Crystal; Space group; Theory; per-axis rms displacement of Na atoms from equilibrium at 298 K [Å]; per-axis rms displacement of Li atoms from equilibrium at 298 K [Å]; per-axis rms displacement of As atoms from equilibrium at 298 K [Å]; per-axis rms displacement of O atoms from equilibrium at 298 K [Å]
NaLi2AsO4; Pmn21, no. 31; r²SCAN; 0.126; 0.110; 0.078; 0.100